Simulation summary

At the transition-state theory on rev-vdW-DF2//r²SCAN+rVV10 level, the reaction RuO3(OH)* + H2 → RuHO2(OH)2* on TiN(111), with a full layer of O in the places of the next N, and H on one O in three, carrying the product of O-H* + RuO4 → O* and (RuO4·H)* (0.93 nm² cell, gas at 10 Pa) (remark: not checked against measurements; the reference surface relaxed to a lower form) shows a log10 kr (reverse reaction, kr in s⁻¹) at 250 °C of 2.2.
According to transition-state theory on optB88-vdW//r²SCAN+rVV10, the reaction Mo(C6H6)* + H2 → MoH(C6H6)* + H* (with that H on an atom that held the fragment, with further changes of bonds) on amorphous Si3N4 with 4.3 NH2 and 4.3 NH per nm², carrying the product of Mo(C6H6)2 → Mo(C6H6)* + C6H6 (1.16 nm² cell, gas at 10 Pa) (remark: not checked against measurements; a lower path may exist; its edge-sharing tetrahedra may be unusually reactive; one patch of a glass that a learned potential made; other bonds change too; the precursor's own reaction is doubtful; the slab has a lower form) has a log10 kr (reverse reaction, kr in s⁻¹) at 250 °C of 1.9.